Calculated properties

Ba2MnTeO6 (space group Fm-3m)
functional: HSE06
electronic dielectric constant: 4.06
refr. index: 2.01
optical birefringence: 0.000
sub-bandgap reflectance: 0.113
electronic part of the polarisability (αel): 16.8 Å³ per formula unit

MgCoP4O12 (space group #15)
functional: r2SCAN+U and HSE06
electronic dielectric constant: 2.55
ε_ionic: 2.95
refr. index: 1.60
optical birefringence: 0.018
sub-bandgap reflectance: 0.053
electronic part of the polarisability (αel): 17.3 Å³ per formula unit

CsTiP2O7 (space group P21/c)
functional: HSE06
electronic dielectric constant: 2.75
refr. index: 1.66
optical birefringence: 0.046
sub-bandgap reflectance: 0.061
electronic part of the polarisability (αel): 14.3 Å³ per formula unit

lithium cobalt phosphate (space group #15)
functional: r2SCAN+U and HSE06
electronic dielectric constant: 3.02
ε_ionic: 6.26
refr. index: 1.74
optical birefringence: 0.047
sub-bandgap reflectance: 0.073
electronic part of the polarisability (αel): 6.61 Å³ per formula unit

SrGeO4H2 (space group I-42d)
functional: r2SCAN
remark: has imaginary modes
electronic dielectric constant: 2.93
refr. index: 1.71
optical birefringence: 0.041
sub-bandgap reflectance: 0.069
electronic part of the polarisability (αel): 8.44 Å³ per formula unit
largest ωLO among the polar modes: 1419 cm^-1

Co3Sb4O6F6 (space group #146)
functional: HSE06
electronic dielectric constant: 3.41
refr. index: 1.85
optical birefringence: 0.001
sub-bandgap reflectance: 0.089
electronic part of the polarisability (αel): 29.1 Å³ per formula unit

Ca3MoO6 (space group #148)
functional: HSE06
electronic dielectric constant: 3.74
refr. index: 1.93
optical birefringence: 0.045
sub-bandgap reflectance: 0.101
electronic part of the polarisability (αel): 15.7 Å³ per formula unit

Pd2SnO6 (space group C2/m)
functional: r2SCAN and r2SCAN+rVV10
electronic dielectric constant: 7.26
ε_ionic: 4.43
refr. index: 2.69
optical birefringence: 1.141
sub-bandgap reflectance: 0.210
electronic part of the polarisability (αel): 17.1 Å³ per formula unit

AgCr3O8 (space group #12)
functional: HSE06
electronic dielectric constant: 4.78
refr. index: 2.19
optical birefringence: 0.220
sub-bandgap reflectance: 0.139
electronic part of the polarisability (αel): 21.3 Å³ per formula unit

MnGeF4 (space group #31)
functional: r2SCAN+U and HSE06
remark: has imaginary modes
electronic dielectric constant: 2.50
refr. index: 1.58
optical birefringence: 0.010
sub-bandgap reflectance: 0.051
electronic part of the polarisability (αel): 7.08 Å³ per formula unit
largest ωLO among the polar modes: 586 cm^-1

calcium chromate (space group #63)
functional: r2SCAN
electronic dielectric constant: 3.14
ε_ionic: 5.11
refr. index: 1.77
optical birefringence: 0.074
sub-bandgap reflectance: 0.078
electronic part of the polarisability (αel): 9.06 Å³ per formula unit

Ba3TiO5 (space group I4/mcm)
functional: r2SCAN
remark: has imaginary modes
electronic dielectric constant: 3.90
refr. index: 1.98
optical birefringence: 0.021
sub-bandgap reflectance: 0.107
electronic part of the polarisability (αel): 18.6 Å³ per formula unit
largest ωLO among the polar modes: 797 cm^-1

K3Na4Si3(BF4)F18 (space group Imm2)
functional: HSE06
electronic dielectric constant: 1.79
refr. index: 1.34
optical birefringence: 0.003
sub-bandgap reflectance: 0.021
electronic part of the polarisability (αel): 21.3 Å³ per formula unit

CaCoF6 (space group #148)
functional: r2SCAN+U and HSE06
electronic dielectric constant: 2.48
ε_ionic: 3.14
refr. index: 1.58
optical birefringence: 0.012
sub-bandgap reflectance: 0.050
electronic part of the polarisability (αel): 8.28 Å³ per formula unit

HfTe2S6 (space group #12)
functional: HSE06
electronic dielectric constant: 11.1
refr. index: 3.33
optical birefringence: 1.543
sub-bandgap reflectance: 0.289
electronic part of the polarisability (αel): 40.3 Å³ per formula unit

CsLi2(OH)3 (space group #11)
functional: r2SCAN
electronic dielectric constant: 2.55
ε_ionic: 5.37
refr. index: 1.60
optical birefringence: 0.009
sub-bandgap reflectance: 0.053
electronic part of the polarisability (αel): 8.31 Å³ per formula unit